DFT results

Q: What does HSE06 give for a copper vacancy defect in triclinic Cu2ZnSnSeS3 (space group P1, triclinic) (at (0.21, 0.74, 0.47), Wyckoff 1a)?
A: The ε(0/-) − Ev is 0.06 eV and the Ec − ε(0/-) is 1.10 eV.